DFT results

With r2SCAN+rVV10, averaged at 300 K, we obtain for calcium orthogermanate in No. 55 an average hole effective mass of 2.27 m0. Calculations on the barium bismuth oxide Ba₂Bi₂O₅ in No. 14 with r2SCAN, averaged at 300 K, over all directions yield an average hole effective mass of 1.74 m0. With r2SCAN+rVV10, averaged at 300 K, we obtain for NaScSnO4 in Pmc21 an average hole effective mass of 6.24 m0. Calculations on tristrontium aluminate in No. 139 with r2SCAN, averaged at 300 K, over all directions yield an average hole effective mass of 1.15 m0. Calculations on CsTlO2 in P63/mmc with r2SCAN, averaged at 300 K, over all directions yield an average hole effective mass of 2.10 m0. Calculations on NbO2F in Cc with r2SCAN+rVV10, averaged at 300 K yield an average hole effective mass of 3.29 m0. Calculations on CaB2C2 in I4/mcm with r2SCAN, averaged at 300 K, over all directions yield an average hole effective mass of 0.54 m0. With r2SCAN+rVV10, without spin-orbit coupling, averaged at 300 K, over all directions, we obtain for CaGeSe₂ in No. 6 an average hole effective mass of 0.36 m0.